First-principles data

Crystal  Symmetry  System  Functional  Remark  Result  experiment
baddeleyite-type HfO2  -  Cu interstitial (Cu_i), charge-state-specific ground-state geometry  hybrid DFT (HSE06)  not checked against measurements  charge-state transition level (+/-) referenced to the VBM 4.85 eV; rate of change with pressure of E_T − E_V for the (+1/-1) level 14 meV/GPa; pressure coefficient of E_C − ε(+1/-1) -14 meV/GPa  -
h-BN  P63/mmc  interstitial Ta  G0W0 from r²SCAN + r²SCAN+rVV10 relaxation energies  a lower state may be missing; spin-orbit coupling matters here, and is left out; less sure for a partly filled d or f shell; the host's gap may be too narrow; not converged with the cell's size; not checked against measurements  charge-state transition level (0/-) referenced to the VBM 5.05 eV  -
monoclinic ZrO2  P21/c  Ag on Zr's site  DD-RSH-CAM  less sure for a partly filled d or f shell  charge-state transition level (+/0) referenced to the VBM 1.23 eV; charge-state transition level (+/0) under the CBM 5.06 eV; charge-state transition level (0/-) referenced to the VBM 1.50 eV; charge-state transition level (0/-) under the CBM 4.79 eV; charge-state transition level (-/2-) referenced to the VBM 2.35 eV; charge-state transition level (-/2-) under the CBM 3.94 eV  -
diamond cubic Si  Fd-3m  Zn on Si's site next to interstitial Li, net spin 1 μB at charge 0 and 0 μB at charge -1  DD-r²SCAN  -  charge-state transition level (0/-) referenced to the VBM 0.24 eV; charge-state transition level (0/-) under the CBM 0.91 eV  -
free-standing BiOCl monolayer with O at the Bi site  -  -  dielectric-dependent range-separated hybrid r²SCAN  the defect holds the carrier little better than the perfect sheet does; one charge is never the lowest in HSE06 (negative U); such values missed their lab check  charge-state transition level (+/0) referenced to the VBM 0.51 eV; charge-state transition level (+/0) under the CBM 4.42 eV; defect level ε(+1/0) with respect to the vacuum level -8.30 eV  -
4H-SiC  P63mc  N interstitial (N_i), total spin moment of 1 μB in the 0 charge state and 0 μB in the -1 charge state, with a metastable structure in the -1 charge state  HISS  this method missed its lab check  charge-state transition level (0/-) referenced to the VBM 2.81 eV; charge-state transition level (0/-) under the CBM 0.87 eV  -
indium gallium zinc oxide (InGaZnO4)  P2/m  H–Li complex (H_i–Li_Zn), ordered cation arrangement, most stable geometry at each charge q  hybrid DFT (HSE06)  not checked against measurements  charge-state transition level (+/0) referenced to the VBM 0.19 eV; rate of change with pressure of E_T − E_V for the (+1/0) level -21 meV/GPa; pressure coefficient of E_C − ε(+1/0) 44 meV/GPa  -
zircon-type HfSiO4  -  Si-site Y (YSi)  DD-RSH-CAM  this method missed its lab check  charge-state transition level (0/-) referenced to the VBM 2.66 eV; charge-state transition level (0/-) under the CBM 6.20 eV  -
aluminum nitride (AlN)  -  O–C complex (ON–CN), charge-state-specific ground-state geometry  DD-r²SCAN  the pair may not be bound; not checked against measurements  charge-state transition level (2+/+) referenced to the VBM 0.67 eV; rate of change with pressure of E_T − E_V for the (+2/+1) level -8 meV/GPa; pressure coefficient of E_C − ε(+2/+1) 52 meV/GPa  -
α-quartz SiO2  P3221  F–N complex (F_i–N_O), charge-state-specific ground-state geometry  DD-r²SCAN  not checked against measurements  charge-state transition level (+/0) referenced to the VBM 3.41 eV; rate of change with pressure of E_T − E_V for the (+1/0) level 23 meV/GPa; pressure coefficient of E_C − ε(+1/0) 106 meV/GPa  -
2H-MoS2  -  As interstitial (As_i)  r²SCAN+rVV10 with HSE06 band edges  a lower state may be missing; a charge may not be stable  charge-state transition level (3+/2+) referenced to the VBM 0.09 eV; charge-state transition level (3+/2+) under the CBM 1.39 eV  -
2H-WSe2  P63/mmc  K on W's site  r²SCAN+rVV10 with HSE06 band edges  -  charge-state transition level (-/2-) referenced to the VBM 0.89 eV; charge-state transition level (-/2-) under the CBM 0.62 eV  -
α-AlF3  R-3c  interstitial C  hybrid DFT (HSE06)  a lower state may be missing; the guest may have taken a host atom's site; the host's gap may be too narrow; this method missed its lab check  charge-state transition level (4+/2+) referenced to the VBM 2.83 eV; charge-state transition level (4+/2+) under the CBM 7.70 eV  -
extra In atom in amorphous SiO2 with one OH group per six Si  -  cell average, taking the minimum-energy configuration from each cell  DFT (r2SCAN)  not checked against measurements; the glass is a bond-switching model  charge-state transition level (3+/2+) referenced to the VBM 0.26 eV; charge-state transition level (2+/+) referenced to the VBM 0.36 eV; charge-state transition level (+/0) referenced to the VBM 4.98 eV  -
trigonal LiNbO3  -  Li-site Cr (CrLi)  r²SCAN with HSE06 band edges  less sure for a partly filled d or f shell; the host's gap is unsure; this method missed its lab check  charge-state transition level (3+/2+) referenced to the VBM 1.88 eV; charge-state transition level (3+/2+) under the CBM 3.15 eV  -
indium phosphide (InP)  -  In-site Ag (AgIn)  hybrid DFT (HSE06)  less sure for a partly filled d or f shell  charge-state transition level (0/-) referenced to the VBM 0.32 eV; charge-state transition level (0/-) under the CBM 1.10 eV; charge-state transition level (-/2-) referenced to the VBM 0.74 eV; charge-state transition level (-/2-) under the CBM 0.68 eV  -
W_Mo–V_Se complex in free-standing monolayer 2H-MoSe2  -  -  r²SCAN+rVV10  such values missed their lab check  charge-state transition level (0/-) referenced to the VBM 1.34 eV; charge-state transition level (0/-) under the CBM 0.23 eV; defect level ε(0/-1) with respect to the vacuum level -4.24 eV  -
wurtzite CdSe  P63mc  As on Se's site  r²SCAN+rVV10 with HSE06 band edges  spin-orbit coupling matters here, and is left out; this method missed its lab check  charge-state transition level (0/-) referenced to the VBM 0.63 eV; charge-state transition level (0/-) under the CBM 0.95 eV  CdSe (P63mc): defect level above the valence band 750 meV, or 0.75 eV (for As, acceptor)
ordered Hf0.5Zr0.5O2  Cmmm  Al interstitial (Al_i)  r²SCAN with HSE06 band edges + a polaron self-interaction correction  a lower state may be missing; the host's gap may be too narrow; the carriers probably lie mostly on the host's atoms  charge-state transition level (3+/2+) referenced to the VBM 4.45 eV; charge-state transition level (3+/2+) under the CBM 0.85 eV  -
gallium nitride (GaN)  -  Ga-site Na (NaGa)  DD-RSH-CAM  -  charge-state transition level (+/0) referenced to the VBM 1.02 eV; charge-state transition level (+/0) under the CBM 2.61 eV; charge-state transition level (0/-) referenced to the VBM 1.31 eV; charge-state transition level (0/-) under the CBM 2.32 eV; charge-state transition level (-/2-) referenced to the VBM 1.64 eV; charge-state transition level (-/2-) under the CBM 2.00 eV  -
Se adsorbed on free-standing monolayer 1T-HfSe2  -  -  hybrid DFT (HSE06)  such values missed their lab check  charge-state transition level (2+/0) referenced to the VBM -0.26 eV; charge-state transition level (2+/0) under the CBM 1.62 eV; defect level ε(+2/0) with respect to the vacuum level -6.40 eV; charge-state transition level (0/2-) referenced to the VBM 1.43 eV; charge-state transition level (0/2-) under the CBM -0.07 eV; defect level ε(0/-2) with respect to the vacuum level -4.71 eV  -
Cu2O  Pn-3m  P on Cu's site  r²SCAN with HSE06 band edges  spin-orbit coupling matters here, and is left out; a charge may not be stable; the carriers probably lie mostly on the host's atoms  charge-state transition level (-/2-) referenced to the VBM 1.74 eV; charge-state transition level (-/2-) under the CBM 0.29 eV  -
beta-Si3N4  P63/m  C on N's site next to interstitial H, in its lowest form at each charge  hybrid DFT (HSE06)  the pair may not be bound; its two charges lie on unlike sites or axes; not checked against measurements  charge-state transition level (2+/0) referenced to the VBM 0.08 eV; rate of change with pressure of E_T − E_V for the (+2/0) level 0 meV/GPa; pressure coefficient of E_C − ε(+2/0) 13 meV/GPa  -
interstitial O in amorphous In-Ga-Zn-O with an In:Ga:Zn atomic ratio of 3:1:1  -  site giving a peroxo group in the 0 state, bound through one O to two In at 2.19 and 2.25 Å and through the other to Zn at 2.05 Å and In at 2.23 Å  DFT (r2SCAN)  a learned potential made the glass; not checked against measurements, and a related check on crystals missed; one site in one model; includes a lasting rearrangement of the glass  charge-state transition level (0/2-) referenced to the VBM 0.61 eV  -
Ti interstitial impurity inside a free-standing trigonal-prismatic (2H) WS2 monolayer  -  -  r²SCAN+rVV10 + SOC  the same atoms are lower as another defect; such values missed their lab check  charge-state transition level (+/0) referenced to the VBM 0.01 eV; charge-state transition level (+/0) under the CBM 1.70 eV; defect level ε(+1/0) with respect to the vacuum level -5.71 eV; charge-state transition level (0/-) referenced to the VBM 1.31 eV; charge-state transition level (0/-) under the CBM 0.41 eV; defect level ε(0/-1) with respect to the vacuum level -4.42 eV  -
θ-Al2O3  -  vacancy–vacancy complex (VO–VO), charge-state-specific ground-state geometry  DD-r²SCAN  its two charges lie on unlike sites or axes; not checked against measurements  charge-state transition level (0/-) referenced to the VBM 7.67 eV; rate of change with pressure of E_T − E_V for the (0/-1) level 16 meV/GPa; pressure coefficient of E_C − ε(0/-1) 30 meV/GPa  -
β-Ga2O3  C2/m  Ga-site Cu (CuGa), charge-state-specific ground-state geometry  DFT (r2SCAN)  not checked against measurements  charge-state transition level (0/-) referenced to the VBM 1.80 eV; rate of change with pressure of E_T − E_V for the (0/-1) level 23 meV/GPa; pressure coefficient of E_C − ε(0/-1) 22 meV/GPa  -
bixbyite In2O3  Ia-3  Li on In's site, on the In site with 6 O neighbours at a mean 2.19 Å, net spin 1 μB at charge -1 and 0 μB at charge -2  DD-r²SCAN  one charge is never the lowest (negative U)  charge-state transition level (-/2-) referenced to the VBM 1.95 eV; charge-state transition level (-/2-) under the CBM 1.57 eV  -
MgAl2O4 spinel  Fd-3m  As interstitial (As_i)  G0W0 from r²SCAN + r²SCAN relaxation energies  a lower state may be missing; the host's gap may be too narrow; not converged with the cell's size; not checked against measurements  charge-state transition level (0/-) referenced to the VBM 5.93 eV  -
β-MoSi2  P6222  interstitial Al  DD-RSH-CAM  an unsure finite-size correction; a charge may not be stable; a lower state may be missing; the guest may have taken a host atom's site; this method missed its lab check  charge-state transition level (3+/2+) referenced to the VBM 0.11 eV; charge-state transition level (3+/2+) under the CBM 0.25 eV; charge-state transition level (2+/+) referenced to the VBM 0.15 eV; charge-state transition level (2+/+) under the CBM 0.21 eV  -
substitutional defect Mo_Te in an unsupported 2H-MoTe2 sheet one monolayer thick  -  -  hybrid DFT (HSE06)  the defect holds the carrier little better than the perfect sheet does; such values missed their lab check  charge-state transition level (-/2-) referenced to the VBM 1.82 eV; charge-state transition level (-/2-) under the CBM -0.25 eV; defect level ε(-1/-2) with respect to the vacuum level -3.40 eV  -
zinc-blende Si0.5Ge0.5  -  Si-site Ir (IrSi), chemically ordered alloy, most stable configuration at every charge state  hybrid DFT (HSE06)  not checked against measurements  charge-state transition level (+/0) referenced to the VBM 0.54 eV; rate of change with pressure of E_T − E_V for the (+1/0) level -1 meV/GPa; pressure coefficient of E_C − ε(+1/0) -17 meV/GPa  -